DFT results

According to r²SCAN (our DFT code, on a learned potential's structure), a (20-23) grain boundary in Ru, second form has a specific resistance of 0.7029 fΩ m². According to LDA (SIESTA, unrelaxed, minimal basis), a Σ27(115) Cu GB with S_Cu at the large-volume site has a specific resistance of 0.6361 fΩ m². According to LDA (CP2K, on a learned potential's structure), structure II of the (100) Σ5 twist grain boundary in Mo containing a monovacancy on the tight site has a specific resistance of 0.9832 fΩ m². At the r²SCAN (CP2K, on a learned potential's structure) level, the Ru (101̄1) GB with S_i (site 1) + S_i (site 2) in a 2× supercell shows a specific resistance of 1.165 fΩ m². According to r²SCAN (our DFT code, on a learned potential's structure), the iridium grain boundary with Σ7 misorientation and boundary plane (123) has a specific resistance of 0.6907 fΩ m². At the LDA (SIESTA, on a learned potential's structure, single-ζ) level, the Cu Σ5(310) grain boundary with C at interstitial site 1 shows a specific resistance of 0.6188 fΩ m². At the LDA (CP2K, unrelaxed, minimal basis) level, a Σ9(114) grain boundary in Mo with O at interstitial site 1 and C at interstitial site 3 shows a specific resistance of 0.6582 fΩ m². At the r²SCAN (CP2K, on a learned potential's structure, mesh ang: 28, transmission mesh ang: 130) level, a (10-12) grain boundary in Ru with C in hole 2, in a 2-fold cell shows a specific resistance of 0.5361 fΩ m². According to LDA (SIESTA, on a learned potential's structure, single-ζ), a Σ5(310) grain boundary in W with B in hole 1, in a 4-fold cell has a specific resistance of 1.027 fΩ m². At the LDA (SIESTA, on a learned potential's structure, single-ζ) level, the S-doped Mo Σ13(134) GB (S_i at site 1 + S_Mo at the tight site) shows a specific resistance of 1.280 fΩ m². According to r²SCAN (our DFT code, on a learned potential's structure), the W Σ5(310) grain boundary with Cl at interstitial site 1 has a specific resistance of 1.873 fΩ m². According to LDA (SIESTA, unrelaxed, minimal basis), a (101̄3) GB in Ru with C, O and C interstitials at sites 1, 2 and 3 respectively has a specific resistance of 0.5492 fΩ m². At the LDA (SIESTA, on a learned potential's structure, single-ζ) level, a Σ = 11 (113) CSL boundary in rhodium with one H atom in each of voids 1 and 2 shows a specific resistance of 0.3259 fΩ m². According to LDA (SIESTA, unrelaxed, minimal basis), the Ru(202̄1) GB with O_i at site 1 and O_i at site 3 has a specific resistance of 0.4173 fΩ m². At the r²SCAN (our DFT code, on a learned potential's structure) level, a Σ5(310) grain boundary in Cu with a vacancy at the tight site shows a specific resistance of 0.1636 fΩ m². According to r²SCAN (our DFT code, on a learned potential's structure), a Σ19(331) grain boundary in Rh with N in hole 1 has a specific resistance of 0.6592 fΩ m². At the r²SCAN (CP2K, on a learned potential's structure) level, Cu Σ3(111) with substitutional B at the expanded GB site shows a specific resistance of 0.5002 fΩ m². According to LDA (SIESTA, on a learned potential's structure, single-ζ), the Ir Σ3(112) grain boundary with S substituted at the loose site (2× supercell) has a specific resistance of 0.6801 fΩ m². According to LDA (CP2K, on a learned potential's structure), a Σ3(112) twin boundary in Mo with O occupying interstitial position 1 has a specific resistance of 1.090 fΩ m². According to LDA (SIESTA, on a learned potential's structure, single-ζ), the Cu Σ5(210) GB with interstitial C (site 2) and substitutional S (large-volume site) has a specific resistance of 0.8013 fΩ m². At the r²SCAN (our DFT code, on a learned potential's structure) level, Ir Σ11(113) with Si_Ir at the tight GB site shows a specific resistance of 1.083 fΩ m². At the r²SCAN (our DFT code, on a learned potential's structure) level, the Σ9(114) interface in a bicrystal of cobalt shows a specific resistance of 0.4979 fΩ m². According to LDA (CP2K, on a learned potential's structure), a Ru (101̄5) GB with O segregated to interstice 3, C to the expanded substitutional site and S to the compressed substitutional site has a specific resistance of 0.8887 fΩ m². According to r²SCAN (CP2K, on a learned potential's structure), a Σ5(310) grain boundary in Mo with C in hole 1 and C in hole 2 has a specific resistance of 1.343 fΩ m². At the r²SCAN (our DFT code, on a learned potential's structure) level, a Σ11(113) grain boundary in Rh with P in hole 1 shows a specific resistance of 0.5742 fΩ m². At the LDA (CP2K, unrelaxed, minimal basis) level, a Σ19(116) grain boundary in Mo with S at interstitial site 1, O at interstitial site 2 and substitutional O at the tight site shows a specific resistance of 0.681 fΩ m². At the LDA (SIESTA, on a learned potential's structure, single-ζ) level, a Σ5(210) grain boundary in Cu with C in hole 2 and O for its roomy atom shows a specific resistance of 1.047 fΩ m². According to r²SCAN (our DFT code, on a learned potential's structure), a Σ5(310) grain boundary in W with C in hole 1 and H in hole 2 has a specific resistance of 2.063 fΩ m². According to r²SCAN (CP2K, on a learned potential's structure), a Σ11(113) grain boundary in Cu with O at interstitial site 1 (3-fold supercell) has a specific resistance of 0.376 fΩ m². According to LDA (SIESTA, unrelaxed, basis: double-ζ polarised), a Σ11(332) grain boundary in W with P in hole 2 and O in hole 3 has a specific resistance of 1.473 fΩ m².